Simulation summary

Al₈SbAs₇ in F4̄3m, B-on-As substitution (BAs), an ordered alloy, on the 4b site with 4 Al neighbours at a mean 2.48 Å by DD-RSH-CAM => distance from the B atom to its nearest neighbour, Al (charge -1) 2.10 Å, displacement of the B atom from the lattice site (charge -1) 0.01 Å, distance from the B atom to its nearest neighbour, Al (charge -2) 2.10 Å, displacement of the B atom from the lattice site (charge -2) 0.02 Å